Simulation summary

- Mn3Ir (space group P6_3/mmc): PBE near-Fermi-level density of states (DOS, window half-width ≈ 0.2 eV) 1.108 states/eV per atom
- Ge7C (space group Cm): PBE+D3 near-Fermi-level density of states (DOS, window half-width ≈ 0.2 eV) 0.068 states/eV per atom
- GePb4C (space group P3m1): vdW-DF-cx near-Fermi-level density of states (DOS, window half-width ≈ 0.2 eV) 0.417 states/eV per atom
- TiNbCu3 (space group I4mm), +1% biaxial strain in the (001) plane: PBEsol near-Fermi-level density of states (DOS, window half-width ≈ 0.2 eV) 0.583 states/eV per atom, spin polarization around the Fermi energy 3.10 %, highest spin magnetic moment among all atomic sites 0.168 μB, strain energy per atom 1.099 meV atom⁻¹, average in-plane stress (σ_xx + σ_yy)/2 (tensile > 0) 1.455 GPa
- Ga3SbN4 (space group Amm2): PBEsol near-Fermi-level density of states (DOS, window half-width ≈ 0.2 eV) 0.229 states/eV per atom
- MnNiP (space group P-62m), +3% biaxial strain in the (0001) plane, other dimensions held: RPBE near-Fermi-level density of states (DOS, window half-width ≈ 0.2 eV) 0.671 states/eV per atom, spin polarization around the Fermi energy -62.00 %, highest spin magnetic moment among all atomic sites 2.412 μB
- InGa (space group C2/m): PBEsol near-Fermi-level density of states (DOS, window half-width ≈ 0.2 eV) 0.398 states/eV per atom, Fermi-surface average of v_F 13.77 10⁵ m/s, E − E(CsCl-type) 6.81 meV atom⁻¹
- vanadium monosulfide (space group Fm-3m): PBEsol (remark: not the ground state) near-Fermi-level density of states (DOS, window half-width ≈ 0.2 eV) 1.426 states/eV per atom, Fermi-surface average of v_F 2.976 10⁵ m/s, spin polarization around the Fermi energy 47.24 %, elastic stiffness constant C11 256.1 GPa, elastic stiffness constant C12 1.93 GPa, elastic stiffness constant C44 -7.56 GPa
- YScTe2 (space group R-3m): SCAN near-Fermi-level density of states (DOS, window half-width ≈ 0.2 eV) 0.633 states/eV per atom, Fermi-surface average of v_F 5.739 10⁵ m/s
- MgAg2Al (space group Fm-3m), on the lattice of MgAg2Cd: PBE near-Fermi-level density of states (DOS, window half-width ≈ 0.2 eV) 0.234 states/eV per atom, Fermi-surface average of v_F 12.70 10⁵ m/s, intraband plasma frequency ω_p (isotropic average) 7.254 eV, directionally averaged resistivity–mean free path product 12.17 10⁻¹⁶ Ω m²
- LiVO2 (space group R3m): PBE (remark: doubtful) near-Fermi-level density of states (DOS, window half-width ≈ 0.2 eV) 0.545 states/eV per atom, Fermi-surface average of v_F 2.679 10⁵ m/s
- Si2CGe (space group Pm), uniaxially strained by +1.6% along [001]: GFN1-xTB (tight binding) near-Fermi-level density of states (DOS, window half-width ≈ 0.2 eV) 0.065 states/eV per atom, strain energy per atom 2.243 meV atom⁻¹, uniaxial tensile stress (negative in compression) 2.602 GPa